Calculated properties

crystal; symmetry; theory; remark; result
rhombohedral AlGaSc2O6; R3, no. 146; MACE-MPA-0 (machine-learned potential); -; bulk modulus K 175 GPa
cubic CdCr6Ge; Pm-3, no. 200; LAK; -; calculated E_g 0.00 eV
HfZrTi2O8; P2; SCAN; doubtful: it includes the strain energy of another functional's geometry; formation energy per atom -3.60 eV/atom
orthorhombic Pb3C2Sn; C2221, no. 20; PET-OMat-S (machine-learned potential); -; formation energy per atom 1.19 eV/atom